[r²SCAN] a-InGaO (In:Ga = 3:1), O atom (bonded to 3 In and 1 Ga; 2.74 Å from the defect) at interstitial H (charge -1; as H on metal; nearest metals In at 1.7 Å, In at 2.1 Å, In at 2.9 Å, Ga at 3.0 Å and In at 3.6 Å) (remark: not checked against measurements; a learned potential made the glass; usually not the lowest form at this charge; includes a lasting rearrangement of the glass; without the cell's charged background, about 0.2 eV higher per unit of positive charge; with the core hole its sign may differ): ΔE_B(O 1s, initial state) with respect to the pristine-film O average = 0.09 eV, defect-induced initial-state shift in the O 1s binding energy of the same atom = -0.30 eV
[r²SCAN] amorphous In-Ga-Zn-O (In:Ga:Zn = 2:3:1), O atom (bonded to 3 In and 1 Ga; 3.83 Å from the defect) at interstitial H (charge -1; as H on metal; nearest metals In at 1.9 Å, In at 2.0 Å, Ga at 3.0 Å, Ga at 3.2 Å and In at 3.4 Å) (remark: not checked against measurements; a learned potential made the glass; the structure isn't a minimum in HSE06; usually not the lowest form at this charge; without the cell's charged background, about 0.2 eV higher per unit of positive charge; with the core hole its sign may differ): ΔE_B(O 1s, initial state) with respect to the pristine-film O average = 0.59 eV, defect-induced initial-state shift in the O 1s binding energy of the same atom = -0.39 eV
[r²SCAN] a-InZnO (In:Zn = 1:1), O atom (bonded to 1 In and 2 Zn; 3.27 Å from the defect) at an O vacancy holding one H (charge +1; as H on metal; the missing O was bonded to 1 In and 2 Zn; nearest metals Zn at 1.8 Å, Zn at 1.9 Å, In at 2.4 Å, In at 3.4 Å and Zn at 3.5 Å) (remark: not checked against measurements; a learned potential made the glass; without the cell's charged background, about 0.2 eV higher per unit of positive charge; with the core hole its sign may differ): ΔE_B(O 1s, initial state) with respect to the pristine-film O average = -0.23 eV, defect-induced initial-state shift in the O 1s binding energy of the same atom = -0.02 eV
[r²SCAN] a-InGaO (In:Ga = 1:1), O atom (bonded to 1 In and 2 Ga; 2.92 Å from the defect) at an O vacancy with one H 2.1 Å away (charge -1; as H on metal; the missing O was bonded to 1 In and 2 Ga; the metals nearest to the vacant site are Ga at 1.4 Å, In at 1.7 Å, Ga at 2.5 Å, Ga at 3.4 Å and Ga at 3.4 Å) (remark: not checked against measurements; a learned potential made the glass; the structure isn't a minimum in HSE06; metals trap two of the electrons, and in HSE06 such forms are almost never as stable as charge +1; without the cell's charged background, about 0.2 eV higher per unit of positive charge; with the core hole its sign may differ): ΔE_B(O 1s, initial state) with respect to the pristine-film O average = -0.12 eV, defect-induced initial-state shift in the O 1s binding energy of the same atom = -0.13 eV
[r²SCAN] amorphous In-Ga-Zn-O (In:Ga:Zn = 1:1:4), O atom (bonded to 4 Zn; 3.58 Å from the defect) at an O vacancy (charge +2; the missing O was bonded to 1 In and 2 Zn; nearest metals Zn at 1.9 Å, Zn at 2.2 Å, Zn at 2.6 Å, In at 3.0 Å and In at 3.4 Å) (remark: not checked against measurements; a learned potential made the glass; without the cell's charged background, about 0.2 eV higher per unit of positive charge; with the core hole its sign may differ): ΔE_B(O 1s, initial state) with respect to the pristine-film O average = 0.79 eV, defect-induced initial-state shift in the O 1s binding energy of the same atom = 0.15 eV
[r²SCAN] a-InZnO (In:Zn = 1:3), O atom (bonded to 2 In and 2 Zn; 2.12 Å from the defect) at an O vacancy holding one H (charge -1; as H on metal; the missing O was bonded to 3 In and 1 Zn; nearest metals In at 1.6 Å, In at 2.0 Å, Zn at 2.3 Å, In at 2.7 Å and In at 3.6 Å) (remark: not checked against measurements; a learned potential made the glass; it may ionize in a larger cell; metals trap two of the electrons, and in HSE06 such forms are almost never as stable as charge +1; without the cell's charged background, about 0.2 eV higher per unit of positive charge; with the core hole its sign may differ): ΔE_B(O 1s, initial state) with respect to the pristine-film O average = -0.02 eV, defect-induced initial-state shift in the O 1s binding energy of the same atom = 0.22 eV
[r²SCAN] amorphous In-Ga-Zn-O (In:Ga:Zn = 2:1:3), O atom (bonded to 2 In and 1 Ga; 2.72 Å from the defect) at interstitial H (charge -1; as a hydroxyl; nearest metals In at 2.3 Å, In at 2.5 Å, Zn at 2.5 Å, Zn at 2.6 Å and Zn at 2.7 Å) (remark: not checked against measurements; a learned potential made the glass; metals trap two of the electrons, and in HSE06 such forms are almost never as stable as charge +1; without the cell's charged background, about 0.2 eV higher per unit of positive charge; with the core hole its sign may differ): ΔE_B(O 1s, initial state) with respect to the pristine-film O average = -0.14 eV, defect-induced initial-state shift in the O 1s binding energy of the same atom = -0.19 eV
[r²SCAN] a-GaZnO (Ga:Zn = 1:2), O atom (bonded to 2 Ga and 2 Zn; 3.29 Å from the defect) at interstitial H (charge +1; as a hydroxyl; nearest metals Zn at 2.5 Å, Zn at 2.5 Å, Zn at 2.5 Å, Zn at 2.8 Å and Zn at 2.8 Å) (remark: not checked against measurements; a learned potential made the glass; without the cell's charged background, about 0.2 eV higher per unit of positive charge; with the core hole its sign may differ): ΔE_B(O 1s, initial state) with respect to the pristine-film O average = 0.32 eV, defect-induced initial-state shift in the O 1s binding energy of the same atom = 0.37 eV
[r²SCAN] amorphous In-Ga-Zn oxide (In:Ga:Zn = 1:4:1), O atom (bonded to 2 Ga and 1 Zn; 3.56 Å from the defect) at interstitial H (charge -1; as a hydroxyl; nearest metals Ga at 2.4 Å, Ga at 2.5 Å, Ga at 2.6 Å, Ga at 3.0 Å and In at 3.1 Å) (remark: not checked against measurements; a learned potential made the glass; metals trap two of the electrons, and in HSE06 such forms are almost never as stable as charge +1; without the cell's charged background, about 0.2 eV higher per unit of positive charge; with the core hole its sign may differ): ΔE_B(O 1s, initial state) with respect to the pristine-film O average = -0.29 eV, defect-induced initial-state shift in the O 1s binding energy of the same atom = 0.05 eV
[r²SCAN] a-GaZnO (Ga:Zn = 1:1), O atom (bonded to 3 Ga; 2.94 Å from the defect) at interstitial H (charge -1; as a hydroxyl; nearest metals Zn at 2.2 Å, Zn at 2.4 Å, Ga at 2.5 Å, Ga at 3.0 Å and Ga at 3.0 Å) (remark: not checked against measurements; a learned potential made the glass; metals trap two of the electrons; includes a lasting rearrangement of the glass; without the cell's charged background, about 0.2 eV higher per unit of positive charge; with the core hole its sign may differ): ΔE_B(O 1s, initial state) with respect to the pristine-film O average = 0.55 eV, defect-induced initial-state shift in the O 1s binding energy of the same atom = -0.11 eV
[r²SCAN] amorphous Ga-Zn oxide (Ga:Zn = 5:1), O atom (bonded to 2 Ga and 1 Zn; 3.94 Å from the defect) at interstitial H (charge +1; as a hydroxyl; nearest metals Ga at 2.5 Å, Ga at 2.5 Å, Ga at 2.8 Å, Zn at 3.1 Å and Zn at 3.3 Å) (remark: not checked against measurements; a learned potential made the glass; without the cell's charged background, about 0.2 eV higher per unit of positive charge; with the core hole its sign may differ): ΔE_B(O 1s, initial state) with respect to the pristine-film O average = -0.02 eV, defect-induced initial-state shift in the O 1s binding energy of the same atom = 0.14 eV
[r²SCAN] amorphous In-Ga-Zn-O (In:Ga:Zn = 5:1:3), O atom (of a hydroxyl; neighbours Zn at 2.05 Å (which has 5 O), In at 2.15 Å (5 O), In at 2.21 Å (5 O); H at 0.995 Å; 0.99 Å from the defect) at interstitial H (charge -1; as a hydroxyl; nearest metals In at 2.5 Å, In at 2.5 Å, Zn at 2.5 Å, In at 2.6 Å and In at 2.7 Å) (remark: not checked against measurements; a learned potential made the glass; it may ionize in a larger cell; metals trap two of the electrons, and in HSE06 such forms are almost never as stable as charge +1; includes a lasting rearrangement of the glass; without the cell's charged background, about 0.2 eV higher per unit of positive charge; with the core hole its sign may differ): ΔE_B(O 1s, initial state) with respect to the pristine-film O average = 0.58 eV, defect-induced initial-state shift in the O 1s binding energy of the same atom = 0.95 eV